Computed values

When a vacancy–lanthanum defect pair (V_O–La_Al) in α-aluminum oxide in R-3c, rhombohedral (total magnetization (μB): 0 for q = +2, 1 for q = +1, metastable minimum for q = +2) is calculated with DD-r2SCAN (remark: such barriers missed their lab check, and real ones can be far lower), the activation barrier for capture of an electron at charge +2, Marcus model is 2.34 eV, the classical hole-capture energy barrier from the crossing of the configuration-coordinate curves, initial charge +1 is 2.04 eV and the Marcus barrier for hole capture in charge state +1 is 1.87 eV.